Computed values

* WPd5Cu4 (space group P4/mmm), (110) surface, 5.9 Å film: SG4 work function 4.82 eV
* BiSrAs (space group Cmcm), (001) face, 6.5 Å film: SG4 work function 3.58 eV
* Al3CoLa3Si2 (space group P-62m), (10-10) face, 6.1 Å film: LDA work function 3.21 eV
* Rh8V, (100) film, about 8 Å thick ({110} on the underlying cubic axes): LDA work function 4.59 eV
* Sc3GaO, (110) film, about 13 Å thick (on the ordered crystal's own axes): HSE06 work function 3.09 eV
* Fe2Ru2V3, (0001) film, about 12 Å thick (on the ordered crystal's own axes), with Co for the outermost Fe: PBEsol work function 4.51 eV
* Al3NiTi2, (10-10) film, about 9 Å thick (on the ordered crystal's own axes): PBEsol work function 4.06 eV
* GaInAuCa (space group Cmc21), (010) face, 15.8 Å film: r2SCAN work function 3.15 eV